At the r2SCAN meta-GGA level, Ac3AsSe2 (space group Immm) shows an electrical resistivity at 300 K of 19.6 micro-ohm cm.
According to HSE06 hybrid DFT, Cu₂TlSbS₄ (space group #21) has an E_form of -0.30 eV per atom.
At the r²SCAN+D4 level, AuSbSe (space group Pca21) shows a calculated smallest direct gap of 0.75 eV.
According to r²SCAN+rVV10, IrPdPt (space group P-3m1) has a mean atomic volume of 14.6 Å3/atom.
According to r²SCANh, In₄ZnMgGe₂N₈ (space group #81) has a mean atomic volume of 13.3 Å3/atom.
At the HSE06 hybrid DFT level, Ba₃Sb₂ (space group #70) shows a mean atomic volume of 56.6 Å3/atom.
According to Meep, on r²SCAN+rVV10 with the gap of HSE06, MgSb₂O₄ (space group #135) has a wire-grid extinction ratio (ER) at λ = 193 nm of 28.6 dB and a WGP transmittance at 193 nm of 30 %.
According to r2SCAN meta-GGA, Mo₂NbTaC₂N₂ (space group #25) has a shear modulus of 247 GPa and a modulus of elasticity of 601 GPa.
Experimentally, Cr2S3O12 (R-3) has a density of 3.01 g/cm³ (298 K). At the r²SCAN+U level, Cr₂S₃O₁₂ (space group #148) shows a ρ_calc of 3.08 g cm⁻³ and an energy above the lowest-energy combination of other phases of -203 meV atom⁻¹.
According to r2SCAN meta-GGA, Zn2ZrTiN4 (space group Pmc21) has a total magnetic moment per atom of 0.00 Bohr magnetons per atom.
At the r²SCAN+rVV10 with independent particles and HSE06's gap, at long wavelengths level, Ga₉In₃O₁₇ (space group #194) shows a static birefringence Δn (IPA) of 0.017 and a zero-frequency IPA refractive index n(0) of 1.93.
At the r2SCAN meta-GGA level, GaLi₂Na (space group #225) shows a shear modulus of 13 GPa and a modulus of elasticity of 33 GPa.